isolated tantalum adatom on the (111) surface of gold subjected to 1.5% tensile biaxial strain; transition-state theory on PBEsol (remark: not checked against measurements; the adatom is metastable, as it's lower once it enters or rearranges the surface; the prefactor is assumed, and may be tenfold off); rate per path of exchange with a surface atom (25 °C): 9e+08 s⁻¹; rate per path of exchange with a surface atom (100 °C): 6.7e+09 s⁻¹; rate per path of exchange with a surface atom (250 °C): 7.1e+10 s⁻¹; rate per path of exchange with a surface atom (400 °C): 2.8e+11 s⁻¹
bare Al(111), band of the rock of CH3 bonded to N (mixed with the motion of the slab's own bonds; Al-N stretch of N bonded to Al and two C; the 4th highest in wavenumber of 4 such; one mode per cell) at the reacting site after the step SiMe3(NMe2) → SiMe3* + NMe2*, 1.1 nm² cell; rev-vdW-DF2 (remark: such values missed their lab check in r2SCAN+rVV10; the product may have lower forms); harmonic wavenumber: 361 cm-1
outdiffusion of sulfur at the TaSi2(10-12) surface with Si termination, 1.0 S atoms/nm², from the lowest-energy site at a depth of 2.15–4.3 Å to the lowest-energy site within 2.15 Å below the surface; r²SCAN+rVV10 on rescaled rev-vdW-DF2 geometries (remark: not checked against measurements; a host atom moved far off its site; metastable, as a structure with a displaced host atom lies over 1 eV lower; the saddle leads to a state with a displaced host atom; not the effective barrier, as the route passes a lower minimum that would trap the atom); energy of the saddle point relative to the starting site (without zero-point energy): 0.12 eV
Si-I, S_Si–O_i complex, ground-state configuration in each charge state; HSE06; relaxation volume (charge +2, Fermi level at the valence band top): 11.0 Å³; relaxation volume (charge +2, Fermi level at the conduction band bottom): 5.3 Å³; slope of the formation energy with tensile biaxial strain in the (001) plane (charge +2, Fermi level at the valence band top, minimum over orientations): -86 meV/%; slope of the formation energy with tensile biaxial strain in the (001) plane (charge +2, Fermi level at the valence band top, maximum over orientations): -81 meV/%; slope of the formation energy with tensile strain under uniaxial stress along [110] (charge +2, Fermi level at the valence band top, minimum over orientations): -91 meV/%; slope of the formation energy with tensile strain under uniaxial stress along [110] (charge +2, Fermi level at the valence band top, maximum over orientations): 11 meV/%
Ru (space group #194), pair of off-center substitutional F atoms on Ru sites, 96 atoms in the defect-free supercell; PBEsol on rescaled r²SCAN geometries (remark: not checked against measurements; may include binding to the vacancy beside F; the two sharing one site, which wasn't tried, may be lower; only an order of magnitude, with no vibrational entropy); log10 of the equilibrium pairing constant (the pairs' concentration over the product of the lone atoms', all per host atom, in dilute solution at 100 °C): 20.4; log10 of the equilibrium pairing constant (the pairs' concentration over the product of the lone atoms', all per host atom, in dilute solution at 400 °C): 11.3
cleavage of the Ge–Si bond by HF in water for the Ge(SiH3)(OH)2-SiH3 cluster model of SiGe, extra explicit waters: 4, etchant: 1 M, mechanism: associative, path: alternative to the lowest found; r²SCAN-D4/SMD//B3LYP-D4 (remark: this method missed its lab check; ωB97M-V's barriers for Ge and SiGe are far above those from measured etch rates); Gibbs energy barrier at 25 °C (largest rise from the reactants or any minimum reached first): 140.9 kJ/mol
substitutional Ge on the W site in amorphous W2N, mean value over the sites sampled; r2SCAN (remark: not checked against measurements; a learned potential made the glass; sites were chosen for an easy hop of the host's atom); binding energy to a neighbouring W vacancy (positive if they attract): 0.05 eV
H interstitial in an amorphous In-Sn mixed oxide (In:Sn = 9:1 by moles of metal), mean across sites; HSE06 (remark: a learned potential made the glass; not checked against measurements; leaves out levels buried in the valence band, so may be too shallow; some of its traps are shallow in r2SCAN, and may ionise in a larger cell); filled Kohn-Sham defect level relative to the conduction band minimum (charge -1, as a hydroxyl beside two trapped electrons): -0.40 eV
interstitial F at the coincidence interface of NiAl(110) with two sheets of graphene, one solute atom per 1.04 nm², matched at 9:20 surface cells, rotated by 30°, graphene strained by 0.8% and -1.2%; r²SCAN+rVV10 (remark: the same calculation in r2SCAN missed its lab check; an idealized interface, with no sites tried inside the graphene); Rice-Wang change in the work of separation per solute atom (negative if embrittling) (solute on the graphene fracture surface): 2.84 eV; change in the work of separation per area (solute on the graphene fracture surface): 0.44 J/m²
interstitial hydrogen just below the palladium (111) surface, weakest-bound of 9 H_ads per cell (15.1 nm⁻²) taken to its lowest-energy H_sub site ≤ 2.15 Å deep, the rest remaining H_ads; BEEF-vdW on rescaled rev-vdW-DF2 geometries (remark: the same calculation in rev-vdW-DF2 missed its lab check on pure metals); energy relative to H on the surface: 0.28 eV
breaking of the Si-Ge bond in a cluster model of SiGe, Si(OH)3-Ge(SiH3)3, on reaction with HF2⁻ in the aqueous phase, associative pathway, 3 additional explicit waters, etchant concentration 1 mol/L; r²SCAN-D4/SMD//B3LYP-D4 (remark: this method missed its lab check; ωB97M-V's barriers for Ge and SiGe are far above those from measured etch rates); Gibbs energy barrier at 25 °C (largest rise from the reactants or any minimum reached first): 38.5 kJ/mol; log10 of the Eyring rate per bond in s⁻¹ (25 °C, 1 mol/L of etchant): 6.1
non-crystalline SiO2 of normal mass density from a bond-switching simulation, one HF molecule, at one cell's bottleneck, in a ring of 8 Si and 8 O atoms, centred 1.98 Å from the nearest atom of the undisturbed glass, closest contact H to O 1.60 Å; transition-state theory on r²SCAN+rVV10 (remark: not checked against measurements; the glass is a bond-switching model; may hold only below about 10^3 Pa; uncertain by an order of magnitude or more; a real film may be far more permeable); log10 of the permeability in mol/(m s Pa) (that cell's, dilute gas, 25 °C): -17.2